Computed values

Within HSE06 on r2SCAN geometries, Al on Ga's site at the threading edge (a-type) dislocation in GaN [P63mc] (Burgers vector 1/3⟨11-20⟩, line along [0001], glide plane (1-100), core structure: 5/7 ring, one defect per 10.4 Å of line) (remark: the same calculation in r2SCAN missed its lab check in Si) is found to have an Eb to the dislocation (Eb > 0 attractive), EF − E_VBM = 1.6 eV of 0.19 eV and an Eb to the dislocation (Eb > 0 attractive), EF − E_VBM = 2.8 eV of 0.19 eV. Within r²SCAN, substitutional Sn on the Si site at the 30° Shockley partial dislocation in Si [#227] (Burgers vector 1/6⟨112⟩, line along ⟨110⟩, glide plane (111), core structure: glide set, with its core atoms paired along the line, one defect per 15.4 Å of line) (remark: this method missed its lab check) is found to have a dislocation binding energy of the defect with charge 0, positive if attractive of 0.33 eV. Within r²SCAN, Si-site Ti impurity at the basal 30° Shockley partial dislocation with C core in SiC [#186] (4H polytype, Burgers vector 1/3⟨1-100⟩, line along ⟨11-20⟩, glide plane (0001), core structure: glide set, with its core atoms paired along the line, one defect per 12.3 Å of line) (remark: this method missed its lab check in Si) is found to have an Eb to the dislocation (Eb > 0 attractive), EF − E_VBM = 0.44 eV of 0.64 eV and an Eb to the dislocation (Eb > 0 attractive), EF − E_VBM = 1.85 eV of 0.66 eV. C_As at the Ga core of the 90° Shockley partial dislocation in GaAs [#216] (Burgers vector 1/6⟨112⟩, line along ⟨110⟩, glide plane (111), core structure: glide set, with the double-period reconstruction, one defect per 16.0 Å of line) was studied in HSE06 on r2SCAN geometries (remark: the same calculation in r2SCAN missed its lab check in Si; the core shifts or is rebuilt, so it depends on the defects' spacing; includes the potential of a charged line, which depends on the cell), where its Eb to the dislocation (Eb > 0 attractive), EF − E_VBM = 0.45 eV equals 0.85 eV and its Eb to the dislocation (Eb > 0 attractive), EF − E_VBM = 1.19 eV equals -0.01 eV. Osmium replacing rhodium at the pure edge (1/2)⟨110⟩ dislocation in Rh [#225] (1/2⟨110⟩(111) slip system, dislocation line along ⟨112⟩, one defect every 9.3 Å along the dislocation) was studied in RPBE on PBEsol geometries (remark: the same calculation in r2SCAN missed its lab check in other metals), where its binding energy to the dislocation (positive = attractive) equals 0.00 eV. Substitutional Co on the Ge site at the 90° Shockley partial dislocation in Ge [#227] (Burgers vector 1/6⟨112⟩, line along ⟨110⟩, glide plane (111), core structure: glide set, with the double-period reconstruction, one defect per 16.1 Å of line) was studied in r²SCAN (remark: this method missed its lab check in Si), where its Eb to the dislocation (Eb > 0 attractive), EF − E_VBM = 0.02 eV equals 0.55 eV and its Eb to the dislocation (Eb > 0 attractive), EF − E_VBM = 0.24 eV equals 0.64 eV.